{"compound": "hexagonal La2O3", "space_group": "P-3m1", "system": "Mn on La's site, charge +1, spin 3/2, about Cs symmetry", "method": "PBEsol on HSE06 geometries", "remark": "this charge is never the stable one", "sum of La atomic spin populations [electrons]": 0.06, "sum of Mn atomic spin populations [electrons]": 2.53, "sum of O atomic spin populations [electrons]": 0.41}